With PBEsol, we obtain for TaHfSi (space group Fmmm, orthorhombic) a polycrystalline longitudinal sound velocity of 5.230 km/s, a transverse elastic wave velocity in the polycrystal of 3.104 km/s and a θ_D^el of 399.6 K.

Calculations on Al3PAsSb (space group Cm, monoclinic) with PBEsol yield a polycrystalline longitudinal sound velocity of 5.720 km/s, a transverse elastic wave velocity in the polycrystal of 3.204 km/s and a θ_D^el of 368.3 K.

Calculations on Zn3TaVO8 (space group Cmc2_1, orthorhombic) with PBEsol yield a polycrystalline longitudinal sound velocity of 5.301 km/s, a transverse elastic wave velocity in the polycrystal of 2.583 km/s and a θ_D^el of 381.9 K.

With PBEsol, we obtain for LiAgHgSiSe3Te (space group P1, triclinic) a polycrystalline longitudinal sound velocity of 3.200 km/s, a transverse elastic wave velocity in the polycrystal of 1.586 km/s and a θ_D^el of 180.1 K.

With PBEsol, we obtain for LaAgZn2Al (space group Imm2) a polycrystalline longitudinal sound velocity of 4.157 km/s, a transverse elastic wave velocity in the polycrystal of 1.996 km/s and a θ_D^el of 246.3 K.

Calculations on Nb2CrMn (space group Fm-3m, cubic) with PET-OMat-S (machine-learned potential) yield a polycrystalline longitudinal sound velocity of 5.997 km/s, a transverse elastic wave velocity in the polycrystal of 2.957 km/s and a θ_D^el of 403.4 K.

Calculations on ZnCd4S3Te2 (space group P1, triclinic) with PBEsol yield a polycrystalline longitudinal sound velocity of 3.815 km/s, a transverse elastic wave velocity in the polycrystal of 1.833 km/s and a θ_D^el of 205.1 K.

Calculations on Mg3NBi (space group Pm-3m) with PET-OMAD-S (machine-learned potential) yield a polycrystalline longitudinal sound velocity of 5.018 km/s, a transverse elastic wave velocity in the polycrystal of 3.009 km/s and a θ_D^el of 385.5 K.

Calculations on K3Hf2ZrTe6 (space group Cm, monoclinic) with PBEsol (remark: doubtful: it relaxed to a cell whose proportions differ from the given one's by over 8%) yield a polycrystalline longitudinal sound velocity of 3.275 km/s, a transverse elastic wave velocity in the polycrystal of 1.845 km/s and a θ_D^el of 196.7 K.

With PBEsol, we obtain for Hf2ZrTi3N6 (space group C2/m, monoclinic) (remark: doubtful: it relaxed to a cell whose proportions differ from the given one's by over 8%) a polycrystalline longitudinal sound velocity of 7.564 km/s, a transverse elastic wave velocity in the polycrystal of 4.422 km/s and a θ_D^el of 667.7 K.

Calculations on ScCdAu4 (space group F-43m) with MACE-MPA-0 (machine-learned potential) yield a polycrystalline longitudinal sound velocity of 3.118 km/s, a transverse elastic wave velocity in the polycrystal of 1.287 km/s and a θ_D^el of 160.5 K.

With MACE-MPA-0 (machine-learned potential), we obtain for IrPtCuAl (space group F-43m, cubic) a polycrystalline longitudinal sound velocity of 4.535 km/s, a transverse elastic wave velocity in the polycrystal of 1.974 km/s and a θ_D^el of 277.7 K.

With HSE06, we obtain for BaSr4N2S2 (space group C2/m, monoclinic) a polycrystalline longitudinal sound velocity of 4.504 km/s, a transverse elastic wave velocity in the polycrystal of 2.466 km/s and a θ_D^el of 276.2 K.

Calculations on HfZrPt2Ga4 (space group Amm2, orthorhombic) with PBEsol yield a polycrystalline longitudinal sound velocity of 4.537 km/s, a transverse elastic wave velocity in the polycrystal of 2.309 km/s and a θ_D^el of 303.1 K.

With PBEsol, we obtain for Cd5ZnSeS3Te2 (space group Cm, monoclinic) a polycrystalline longitudinal sound velocity of 3.748 km/s, a transverse elastic wave velocity in the polycrystal of 1.771 km/s and a θ_D^el of 197.3 K.

With PBEsol, we obtain for Mg2Sc6BO (space group Fm-3m, cubic) a polycrystalline longitudinal sound velocity of 6.511 km/s, a transverse elastic wave velocity in the polycrystal of 3.433 km/s and a θ_D^el of 426.7 K.

With PBEsol, we obtain for YCuZn (space group C2/m, monoclinic) a polycrystalline longitudinal sound velocity of 4.259 km/s, a transverse elastic wave velocity in the polycrystal of 1.983 km/s and a θ_D^el of 253.7 K.

With LDA, we obtain for CuAgAl2Se4 (space group I-4, tetragonal) a polycrystalline longitudinal sound velocity of 4.589 km/s, a transverse elastic wave velocity in the polycrystal of 2.215 km/s and a θ_D^el of 264.6 K.

Calculations on ZrTa2Ru6In3 (space group Cmmm, orthorhombic) with PBEsol yield a polycrystalline longitudinal sound velocity of 5.411 km/s, a transverse elastic wave velocity in the polycrystal of 2.939 km/s and a θ_D^el of 387.2 K.

With SevenNet-0 (machine-learned potential), we obtain for Al3BSbAs3 (space group Amm2, orthorhombic) a polycrystalline longitudinal sound velocity of 5.160 km/s, a transverse elastic wave velocity in the polycrystal of 2.711 km/s and a θ_D^el of 321.6 K.

Calculations on InGa4Sb2P3 (space group Cm, monoclinic) with PET-MAD-S 1.6+D3(BJ) (machine-learned potential) yield a polycrystalline longitudinal sound velocity of 4.764 km/s, a transverse elastic wave velocity in the polycrystal of 2.736 km/s and a θ_D^el of 313.4 K.

With r2SCAN, we obtain for YInSi2O7 (space group C2) a polycrystalline longitudinal sound velocity of 7.274 km/s, a transverse elastic wave velocity in the polycrystal of 3.755 km/s and a θ_D^el of 539.6 K.

With PBEsol, we obtain for Sr4PoS3 (space group Pm-3m) a polycrystalline longitudinal sound velocity of 4.271 km/s, a transverse elastic wave velocity in the polycrystal of 2.513 km/s and a θ_D^el of 267.2 K.

With PBEsol, we obtain for Nb4MoSi (space group Cmmm, orthorhombic) a polycrystalline longitudinal sound velocity of 5.626 km/s, a transverse elastic wave velocity in the polycrystal of 2.462 km/s and a θ_D^el of 326.3 K.

With PET-OMAD-S (machine-learned potential), we obtain for zinc-blende Si0.5Ge0.5 (at 3 GPa) a polycrystalline longitudinal sound velocity of 6.102 km/s, a transverse elastic wave velocity in the polycrystal of 3.377 km/s and a θ_D^el of 409.6 K.

With PBEsol, we obtain for ZnGa2Se3S (space group Cm, monoclinic) a polycrystalline longitudinal sound velocity of 4.064 km/s, a transverse elastic wave velocity in the polycrystal of 2.333 km/s and a θ_D^el of 272.9 K.

Calculations on Ba3Mn2O5 (space group Immm, orthorhombic) with PBEsol (remark: not the ground state) yield a polycrystalline longitudinal sound velocity of 5.212 km/s, a transverse elastic wave velocity in the polycrystal of 2.906 km/s and a θ_D^el of 383.7 K.

With SG4, we obtain for MgZnBe2Se4 (space group I-4, tetragonal) a polycrystalline longitudinal sound velocity of 4.981 km/s, a transverse elastic wave velocity in the polycrystal of 2.666 km/s and a θ_D^el of 325.9 K.

Calculations on AuAt (space group F-43m) with HSE06 yield a polycrystalline longitudinal sound velocity of 2.227 km/s, a transverse elastic wave velocity in the polycrystal of 0.896 km/s and a θ_D^el of 90.66 K.

With PET-MAD-S 1.6 (machine-learned potential), we obtain for YAlF6 (space group Fm-3m, cubic) a polycrystalline longitudinal sound velocity of 7.135 km/s, a transverse elastic wave velocity in the polycrystal of 3.779 km/s and a θ_D^el of 501.2 K.

Calculations on InAl3Ga3P4Sb3 (space group Cm, monoclinic) with PBEsol yield a polycrystalline longitudinal sound velocity of 5.095 km/s, a transverse elastic wave velocity in the polycrystal of 2.885 km/s and a θ_D^el of 330.1 K.

Calculations on TiAgAl2 (space group Fm-3m) with PET-OMat-S (machine-learned potential) yield a polycrystalline longitudinal sound velocity of 5.093 km/s, a transverse elastic wave velocity in the polycrystal of 2.369 km/s and a θ_D^el of 312.8 K.